* monoclinic SnGe2O6 (C2), biaxial ε∥ = -2.4%, (001) plane: PET-OMat-S (machine-learned potential) E(ε) − E(0) 3.071 meV per atom, mean biaxial stress (tension positive) -1.325 GPa
* RuRh (C2/m), +1.6% biaxial strain in the (100) plane, other dimensions held: PET-MAD-S 1.6 (machine-learned potential) E(ε) − E(0) 13.36 meV per atom, mean biaxial stress (tension positive) 9.496 GPa
* rock-salt LiCl (Fm-3m), -2% biaxial strain in the (110) plane: DFT (r2SCAN) E(ε) − E(0) 3.539 meV per atom, mean biaxial stress (tension positive) -1.679 GPa
* zinc-blende AlAs (F-43m), +2.25% biaxial strain in the (001) plane, other dimensions held: DFT (r2SCAN) E(ε) − E(0) 11.81 meV per atom, mean biaxial stress (tension positive) 3.554 GPa
* rhombohedral BaSrTi2O6 (R3m), biaxial ε∥ = -0.8%, (0001) plane: rigid-ion Morse (force field) (remark: doubtful) E(ε) − E(0) 1.923 meV per atom, mean biaxial stress (tension positive) -3.131 GPa
* monoclinic MgV2O6 (C2/m), -0.8% uniaxial strain parallel to [100]: PET-MAD-S 1.6 (machine-learned potential) E(ε) − E(0) 0.154 meV per atom, uniaxial stress σ (positive in tension) -0.499 GPa
* monoclinic AlIn2Ga3N6 (Cm), +1.5% uniaxial deformation along [100], cell otherwise fixed: PET-OMAD-S (machine-learned potential) E(ε) − E(0) 2.398 meV per atom, uniaxial stress σ (positive in tension) 4.034 GPa
* trigonal ordered GaSe0.25S0.75 (P3m1), biaxial ε∥ = +2.4%, (0001) plane: PBE+D3(BJ) (remark: doubtful) E(ε) − E(0) 9.194 meV per atom
* rhombohedral LaYGeI2 (R3m), biaxial ε∥ = +1%, (0001) plane: PBE+D3(BJ) E(ε) − E(0) 1.475 meV per atom, mean biaxial stress (tension positive) 0.714 GPa
* trigonal SnSSe (P-3m1), biaxial ε∥ = -1.6%, (0001) plane: DFT (LDA) E(ε) − E(0) 5.456 meV per atom, mean biaxial stress (tension positive) -2.338 GPa
* InGa3As4 (P-43m), +1.2% biaxial strain in the (001) plane: PBE+D3 (remark: doubtful: it includes the strain energy of another functional's geometry) E(ε) − E(0) -1.068 meV per atom
* In2GaAl2Sb5 (Cm), -4.5% biaxial strain in the (001) plane, other dimensions held: vdW-DF2 E(ε) − E(0) 40.08 meV per atom, mean biaxial stress (tension positive) -4.415 GPa